Simulation summary

1. rhombohedral Bi2Te3 [R-3m]: optB86b-vdW net moment 0.00 μB/atom